First-principles data

At the DFT (PBEsol) level, Cu2HgO3 (R-3m) shows a formation energy of -0.41 eV per atom.

At the HSE12s+SOC level, tetragonal HfPdCuGe2 (I-4m2, #119) shows a mean density of states in a window of roughly ±0.2 eV centred on E_F of 0.199 states/eV per atom.

According to sX-LDA, Sn4S7Se (R3m) (at 6 GPa) has a calculated lowest direct band-gap energy E_dir of 1.222 eV.

At the hybrid DFT (HSE06) level, tetragonal NbRh3Al2 (P4/mmm, #123) shows an atomic volume of 13.8 Å^3/atom.

According to DFT (r2SCAN), Mg2CdZnTe4 (R3m) has a mean density of states in a window of roughly ±0.2 eV centred on E_F of 0.242 states/eV per atom.

At the DFT (r2SCAN) level, orthorhombic Hf6Mn3NiIr2 (Immm, #71) shows a formation energy of -0.47 eV per atom.

At the optPBE-vdW level, monoclinic MgMn2O3 (C2/m, #12) (remark: doubtful: it includes the strain energy of another functional's geometry) shows a formation energy of -1.96 eV per atom.

At the DFT (r2SCAN) level, tetragonal MgZn2O3 (I-4m2, #119) (-2% biaxial strain in the (001) plane) shows an E_strained − E_unstrained of 3.356 meV/atom and a mean in-plane stress (negative in compression) of -2.227 GPa.

At the hybrid DFT (HSE06) level, cubic Ca6ZrSe8 (Fm-3m, #225) (-1.5% biaxial strain in the (001) plane) shows a calculated band gap of 2.51 eV.

At the SevenNet-l3i5 (machine-learned potential) level, monoclinic SrZrAs2O8 (C2/m, #12) (remark: without LO-TO splitting) shows a highest optical phonon frequency at Γ of 901 1/cm.

At the DFT (PBEsol) level, rhombohedral NaInSe2 (R-3m, #166) shows a lowest optical phonon frequency at Γ (imaginary shown as negative) of 93.43 1/cm, an average κ_L at 300 K of 1.855 W m-1 K-1, a lattice thermal conductivity κ_⊥ (normal to c) at 300 K of 2.266 W m-1 K-1, a lattice thermal conductivity in the c direction at 300 K of 1.034 W m-1 K-1 and a mean κ_lat of the monoisotopic crystal at T = 300 K of 1.864 W m-1 K-1.

According to TPSSh, rhombohedral Cs3AuSeS (R3c, #161) has a calculated lowest direct band-gap energy E_dir of 2.987 eV.